Computed values

According to DFT (PBEsol), Hf at the Zr position in orthorhombic ordered Zr0.5Ti0.5Si in Pmc2_1, #26 (12.5% Hf substitution) has a DOS near EF (about ±0.4 eV) of 0.369 states/eV per atom.
At the DFT (PBEsol) level, hexagonal Si5C in P-6m2, #187 shows a DOS near EF (about ±0.4 eV) of 0.163 states/eV per atom.
At the r2SCAN meta-GGA level, S at the N position in hexagonal ordered W0.5Mo0.5N in P6_3/mmc, #194 (on 1 of 16 sublattice sites) shows a DOS near EF (about ±0.4 eV) of 0.417 states/eV per atom.
According to DFT (PBE), Zn at the Pt position (site 1 of 3) in monoclinic Co-Pt-Al compound Co3Pt2Al in P2/m, #10 (25% Zn substitution) has a DOS near EF (about ±0.4 eV) of 1.140 states/eV per atom, a spin polarization near EF of -64.89 %, a net spin magnetic moment per cell of 9.121 μ_B and a maximum site-projected spin moment of 1.497 μ_B.
According to rev-vdW-DF2, Nb at the W position (next to 1 As, 5 I and 2 W) in monoclinic WAsI in Pm, #6 (12.5% Nb substitution) has a DOS near EF (about ±0.4 eV) of 0.500 states/eV per atom.
According to DFT-LDA, Sn6Ge3Si5 in P1 has a DOS near EF (about ±0.4 eV) of 0.094 states/eV per atom.
According to rSCAN, Cd at the Ag position (site 5 of 5) in orthorhombic Au-Ag-In compound AuAg12In3 in Pmmm, #47 (8.33% Cd substitution) has a DOS near EF (about ±0.4 eV) of 0.281 states/eV per atom.
According to r2SCAN meta-GGA, Nb substituting for Hf (3-fold site) in η-Hf3N2 in R-3m (1 in 21) has a DOS near EF (about ±0.4 eV) of 0.292 states/eV per atom.